Computed values

With r2SCAN meta-GGA, we obtain for a nitrogen dopant on an oxygen site in fluorite plutonia (1-in-16 replacement) (remark: doubtful) a spin polarisation near the Fermi level of 100 %. With DFT (PBEsol), we obtain for Mn13Fe3 [Amm2] (remark: doubtful) a spin polarisation near the Fermi level of -9.07 % and a largest spin moment on one atom of 1.403 μB. With HSE06 hybrid DFT, we obtain for a neutral Cs vacancy in CsNi2F6 [I41/amd] (36-atom cell) a spin polarisation near the Fermi level of 99.80 % and a net spin moment of the cell of 11 μB. With HSE06 hybrid DFT, we obtain for a neutral copper monovacancy in ScCoCuSn [F-43m] (32 atoms/cell) a spin polarisation near the Fermi level of -30.66 %, a net spin moment of the cell of 12.76 μB and a largest spin moment on one atom of 1.927 μB. Calculations on a (10-10) slab of Eu2PBr [R-3m] (film thickness 6.1 Å) with DFT (PBEsol) yield a spin polarisation near the Fermi level of 99.58 % and a largest spin moment on one atom of 6.836 μB. Calculations on a neutral platinum monovacancy in Hf2VPtN [P4/mmm] (30 atoms/cell) with r2SCAN meta-GGA yield a spin polarisation near the Fermi level of -11.03 % and a net spin moment of the cell of 8.213 μB. With r2SCAN meta-GGA, we obtain for Heusler FeCo2Ge (remark: doubtful) a spin polarisation near the Fermi level of 23.80 %. Calculations on a (0 0 1) slab of Ir2Co5 [C2/m] (film thickness 16.8 Å) with r2SCAN meta-GGA yield a spin polarisation near the Fermi level of -62.76 % and a largest spin moment on one atom of 2.222 μB. With DFT-LDA, we obtain for a titanium dopant on an aluminum site in full-Heusler Co2FeAl (1-in-8 replacement) (remark: doubtful) a spin polarisation near the Fermi level of -38.06 %. With HSE06 hybrid DFT, we obtain for a hydrogen dopant on an oxygen site in LaNiO3 [R-3c] (1-in-24 replacement) a spin polarisation near the Fermi level of 100 %. Calculations on Sc7RuN8 [P4/mmm] (dopants on mutually distant sites) with DFT-LDA (remark: doubtful: the smearing may have much effect on the result) yield a spin polarisation near the Fermi level of -4.53 %, a net spin moment of the cell of 0.542 μB and a largest spin moment on one atom of 0.164 μB. With HSE06 hybrid DFT, we obtain for the (010) surface of HfZrVN3 [Imm2] (8.9 Å film) (remark: doubtful) a spin polarisation near the Fermi level of -61.40 %. Calculations on a vanadium dopant on a copper site in CuO (copper monoxide) [P42/mmc] (1-in-16 replacement) with r2SCAN+D3(BJ) yield a spin polarisation near the Fermi level of 23.68 %, a net spin moment of the cell of 1.483 μB and a largest spin moment on one atom of 1.376 μB. With DFT (PBEsol), we obtain for neutral antisite cobalt on the indium sublattice (8-fold site) in CoAuIn3 [P3m1] (30 atoms/cell) a spin polarisation near the Fermi level of -20.84 %, a net spin moment of the cell of 3.06 μB and a largest spin moment on one atom of 1.867 μB. With DFT (PBEsol), we obtain for an oxygen dopant on a fluorine site in NaRhF6 [Fm-3m] (doped with 4.17% oxygen) a spin polarisation near the Fermi level of -67.53 %, a net spin moment of the cell of 8.981 μB and a largest spin moment on one atom of 1.098 μB. Calculations on neutral antisite cobalt on the ytterbium sublattice in YbCo2 [Fd-3m] (24 atoms/cell) with DFT (PBEsol) yield a spin polarisation near the Fermi level of -63.26 % and a largest spin moment on one atom of 1.814 μB. With r2SCAN meta-GGA, we obtain for Nb substituting for V (15-fold site) in V5Si3 [P63/mcm] (1 in 20) (remark: doubtful: the cells may be in different spin or electronic states, so their differences needn't come from the stated change) a spin polarisation near the Fermi level of -1.74 % and a largest spin moment on one atom of 0.905 μB. With SOGGA11, we obtain for a neutral Ni vacancy (next to 2 Fe, 8 Ni and 2 Pt) in MnFePt2Ni12 [P4/mmm] (32-atom cell) (remark: doubtful: the average over energy may be far from the value at the Fermi level itself, and can even change the other way) a spin polarisation near the Fermi level of -28.11 %. Calculations on a manganese dopant on a magnesium site in MgSn2 [R32] (1-in-8 replacement) with r2SCAN meta-GGA yield a spin polarisation near the Fermi level of 0.35 %, a net spin moment of the cell of 3.783 μB and a largest spin moment on one atom of 3.972 μB. Calculations on a copper dopant on a ruthenium site (site 2 of 2) in 6H-barium ruthenium trioxide (1-in-6 replacement) with r2SCAN meta-GGA yield a spin polarisation near the Fermi level of 8.14 %. Calculations on a silver dopant on an iron site in CsCl-type iron monosilicide (doped with 12.5% silver) with optPBE-vdW yield a spin polarisation near the Fermi level of 34.98 %, a net spin moment of the cell of 2.04 μB and a largest spin moment on one atom of 0.599 μB. With r2SCAN+D3(BJ), we obtain for Hf2VSnSe8 [P2/m] (remark: not the ground state) a spin polarisation near the Fermi level of 52.11 % and a largest spin moment on one atom of 1.357 μB. Calculations on a (1 1 1) slab of AuCu3-type USn3 (film thickness 10.5 Å) with r2SCAN meta-GGA (remark: not the ground state; doubtful) yield a spin polarisation near the Fermi level of -2.54 % and a largest spin moment on one atom of 2.468 μB. With HSE06 hybrid DFT, we obtain for a (11-20) slab of FeCo7 [P-6m2] (film thickness 4.9 Å) a spin polarisation near the Fermi level of 37.91 % and a largest spin moment on one atom of 3.344 μB. With r2SCAN meta-GGA, we obtain for a tantalum dopant on a vanadium site in VMo2S4 [P-1] (1-in-4 replacement) a spin polarisation near the Fermi level of -8.78 %, a net spin moment of the cell of 0.758 μB and a largest spin moment on one atom of 2.100 μB. With r2SCAN meta-GGA, we obtain for a (1 0 0) slab of Hf2Co2Au [P4/mbm] (film thickness 3.5 Å) (remark: doubtful) a spin polarisation near the Fermi level of -12.15 %. With BLYP, we obtain for a neutral magnesium monovacancy (site 1 of 2) in Mg7TiH16 [Fm-3m] (24 atoms/cell) (remark: doubtful) a spin polarisation near the Fermi level of 39.74 %. With HSE06 hybrid DFT, we obtain for a gallium dopant on a silicon site in CoPdSi [P4/nmm] (1-in-8 replacement) (remark: doubtful) a spin polarisation near the Fermi level of -32.51 % and a net spin moment of the cell of 8.36 μB. Calculations on a (11-20) slab of Co6PdNi [P3m1] (film thickness 5.0 Å) with DFT (PBEsol) (remark: doubtful) yield a spin polarisation near the Fermi level of -69.88 %. With DFT (PBEsol), we obtain for the (101) surface of Mn8Co [I4/mmm] (9.4 Å film) (remark: doubtful) a spin polarisation near the Fermi level of 0.99 % and a largest spin moment on one atom of 2.754 μB. Calculations on a cerium dopant on a gadolinium site in Gd2BiO2 [I4/mmm] (doped with 10% cerium) with DFT (PBEsol) (remark: doubtful) yield a spin polarisation near the Fermi level of -4.46 %. Calculations on a sulfur dopant on an oxygen site (next to 6 Mg) in Mg6MnFeO8 [P4/mmm] (1-in-16 replacement) with r2SCAN meta-GGA yield a spin polarisation near the Fermi level of 100 %, a net spin moment of the cell of 2 μB and a largest spin moment on one atom of 4.332 μB.